Simulation summary

Crystal, Symmetry, Case, Theory, Result
Ni2Zn3, "R-3m, rhombohedral", -, DFT-r2SCAN, elastic shear modulus 53.6 GPa; Young's modulus (Y) 144 GPa; Poisson's coefficient ν 0.34; D_calc 8.66 g cm⁻³; bulk modulus 150 GPa; universal anisotropy index A^U 5.6
Mg3Ru2CuSn3, "P-62m, hexagonal", Mössbauer signal from 99Ru nuclei, DFT-r2SCAN, isomer shift (IS) at the Ru site relative to Ru metal -0.68 mm/s; electric quadrupole interaction parameter eQV_zz for ruthenium 0.53 mm/s; main component Vzz of the EFG tensor at Ru 6.82 ×10²¹ V/m²; asymmetry parameter of the electric field gradient at Ru 0.00
Rb2AgAuBr6, "I4/mmm, tetragonal", -, r²SCAN+rVV10, energy above the ground-state hull 0.0 meV/atom; E_coh 2.76 eV per atom; D_calc 4.97 g cm⁻³; ΔHf (incl. SOC) -1.007 eV per atom
Ti2Ni12P7, "P-6, hexagonal", -, DFT-r2SCAN, Bader volume averaged over Ti sites 10.1 Å^3; Bader volume averaged over Ni sites 10.1 Å^3; Bader volume averaged over P sites 13.9 Å^3
Ni5AuAl6, Cmmm, -, DFT-r2SCAN, elastic shear modulus 67.7 GPa; Young's modulus (Y) 179 GPa; Poisson's coefficient ν 0.32; D_calc 7.25 g cm⁻³; bulk modulus 170 GPa; universal anisotropy index A^U 2.5
BaCuAlP2, "Cmme, orthorhombic", -, DFT-r2SCAN, ΔE(VB1–VB2) 0.31 eV
Cs2ZrBr4F2, "C2/m, monoclinic", -, r²SCAN+rVV10, ΔE(VB1–VB2) 0.04 eV
scheelite hafnium germanate, -, -, r²SCAN shifted to the HSE06 gap, refractive index in the long-wavelength limit 2.00; clamped-ion dielectric permittivity ε(∞) 3.99; n(589 nm) 2.03; double refraction at long wavelengths 0.048; birefringence Δn at 589 nm 0.051; Abbe number Vd 54